Computed values

Crystal; System; Method; Remark; log10(R_Ru(0001)/R_SiOCH) for uptake at 250 °C; log10(R_Ru(0001)/R_SiOCH) for uptake at 350 °C
Ru(0001) (bare) versus SiOCH, represented by methylated amorphous SiO2 with 2.8 Si–CH3 and 1.4 OH per nm²; "initial uptake of (2,4-dimethylpentadienyl)(ethylcyclopentadienyl)ruthenium after the inhibitor trimethoxy(propyl)silane (100 Pa; a layer with a one-molecule gap in each cell wherever it stays), 10 Pa precursor partial pressure"; transition-state theory on r2SCAN+rVV10 (no better than guessing on published processes); "this method missed its lab check on sticking probabilities; first steps on ideal surfaces, not a film's selectivity; one patch of a glass that a learned potential made; the slab may have a lower form; this approach missed its lab check on selectivity; uptake on SiOCH may be too low"; 11.0; 9.5